At the SCAN0 level, CdCuGaHgSe4 (space group C2, No. 5) (remark: doubtful: it includes the strain energy of another functional's geometry) shows a mixing enthalpy with respect to I-42m CuHg2GaSe4 and I-42m CuCd2GaSe4 of -0.270 meV/atom.